Compound  Symmetry  Theory  Result
SrMgSn2Se4 (strontium magnesium tin selenide)  #10  r²SCAN+rVV10  elastic constant (C46) 15.0 GPa
Sr2BiSb2 (strontium bismuth antimonide)  #71  r²SCAN+rVV10  elastic constant (C11) 69.9 GPa; elastic constant (C12) 40.4 GPa; elastic constant (C13) 24.5 GPa; elastic constant (C22) 85.6 GPa; elastic constant (C23) 9.8 GPa; elastic constant (C33) 83.1 GPa
Ni-Cu compound Ni5Cu3  #166  DFT-r2SCAN  elastic constant (C11) 347 GPa; elastic constant (C12) 141 GPa; elastic constant (C13) 114 GPa; elastic constant (C33) 366 GPa; elastic constant (C44) 68.6 GPa; elastic constant (C14) 36.7 GPa
Na5Gd4Si4O16F  #82  DFT-r2SCAN  elastic constant (C11) 169 GPa; elastic constant (C12) 83.5 GPa; elastic constant (C13) 73.8 GPa; elastic constant (C33) 199 GPa; elastic constant (C44) 52.3 GPa; elastic constant (C66) 44.5 GPa
Sc-Pd-Cu compound Sc3PdCu2  #164  DFT-r2SCAN  elastic constant (C11) 161 GPa; elastic constant (C12) 77.6 GPa; elastic constant (C13) 73.9 GPa; elastic constant (C33) 164 GPa; elastic constant (C44) 38.0 GPa; elastic constant (C14) -5.1 GPa
CsRe3O6F10  #2  DFT-r2SCAN  elastic constant (C11) 15.7 GPa; elastic constant (C12) 5.2 GPa; elastic constant (C13) 9.0 GPa; elastic constant (C22) 18.7 GPa; elastic constant (C23) 5.7 GPa; elastic constant (C33) 18.8 GPa
Co-Ni compound Co3Ni5  #10  DFT-r2SCAN  elastic constant (C44) 153 GPa; elastic constant (C55) 51.5 GPa; elastic constant (C66) 154 GPa; elastic constant (C15) -0.3 GPa; elastic constant (C25) -25.0 GPa; elastic constant (C35) 7.5 GPa
Sr6Fe(CN2)2N3  #18  DFT-r2SCAN  elastic constant (C11) 122 GPa; elastic constant (C12) 45.2 GPa; elastic constant (C13) 36.7 GPa; elastic constant (C22) 99.3 GPa; elastic constant (C23) 36.2 GPa; elastic constant (C33) 99.1 GPa